When an ordered monolayer of the alcohol C4H10O (R-OH → RO* + ½ H2, R = butyl) on clean copper (111) surface (4.55 molecules per nm², 1 per cell) is calculated with BEEF-vdW on rev-vdW-DF2 geometries (remark: not checked against measurements), the reaction energy per molecule (from the uncoated surface and the gas, negative if favourable) is -0.15 eV and the work function of the uncoated surface is 4.98 eV.
We ran rev-vdW-DF2 on an ordered monolayer of the phosphonic acid C2H7O3P (R-PO(OH)2 → RPO3H* + H*, R = ethyl, H* on a surface anion) on bare α-Al2O3(0001) slab (5.11 molecules per nm², 1 per cell) (remark: not checked against measurements; protons moved, so the layer isn't quite the equation's product; includes a rearrangement of the surface) and found that its reaction energy per molecule (from the uncoated surface and the gas, negative if favourable) is -3.52 eV and its reaction energy per area (from the uncoated surface and the gas, negative if favourable) is -18.0 eV/nm².
We ran optB88-vdW on rev-vdW-DF2 geometries on an ordered monolayer of the thiol C12H23F3S (R-SH → RS* + ½ H2, R = 12,12,12-trifluorododecyl) on clean molybdenum (110) surface (4.09 molecules per nm², 2 per cell) (remark: not checked against measurements) and found that its reaction energy per molecule (from the uncoated surface and the gas, negative if favourable) is -3.83 eV.
When an ordered monolayer of the sulfonic acid C18H38O3S (R-SO3H → RSO3* + H*, R = octadecyl, H* on a surface anion) on bare m-HfO2(001) surface (3.79 molecules per nm², 1 per cell) is calculated with r2SCAN+rVV10 on rev-vdW-DF2 geometries (remark: not checked against measurements), the reaction energy per molecule (from the uncoated surface and the gas, negative if favourable) is -4.69 eV.
We ran optB88-vdW on rev-vdW-DF2 geometries on an ordered monolayer of the alcohol C12H26O (R-OH → RO* + ½ H2, R = dodecyl) on bare Ru(0001) (4.54 molecules per nm², 2 per cell) (remark: not checked against measurements) and found that its reaction energy per molecule (from the uncoated surface and the gas, negative if favourable) is -2.14 eV.
We ran BEEF-vdW on rev-vdW-DF2 geometries on an ordered monolayer of the phosphonic acid C2H7O3P (R-PO(OH)2 → RPO3H* + ½ H2, R = ethyl) on clean tungsten (110) surface (3.54 molecules per nm², 1 per cell) (remark: not checked against measurements) and found that its reaction energy per molecule (from the uncoated surface and the gas, negative if favourable) is -2.34 eV and its work function of the uncoated surface is 5.05 eV.
When an ordered monolayer of the phosphonic acid C18H39O3P (R-PO(OH)2 → RPO3H* + H*, R = octadecyl, H* on a surface anion) on clean (101) facet of anatase-phase TiO2 (3.45 molecules per nm², 2 per cell) is calculated with optB88-vdW on rev-vdW-DF2 geometries (remark: not checked against measurements), the reaction energy per molecule (from the uncoated surface and the gas, negative if favourable) is -4.36 eV.